crystal	symmetry	system	functional	net magnetization [μ_B/atom]
tetragonal Pb$_{2}$FeNbO$_{6}$	P4/mmm	+0.5% biaxial strain in the (100) plane	DFT-PBE	0.41